Q: What does r2SCAN+D3(BJ)-ATM give for MgSnO2 [Imma] (Imm2 order)?
A: The energy relative to the ordered Imma structure is -0.002 meV per atom.

Task: estimate the optB86b-vdW result for TiMoN [#22] (remark: doubtful: it includes the strain energy of another functional's geometry).
Answer: energy relative to the ordered Imma structure 8.412 meV per atom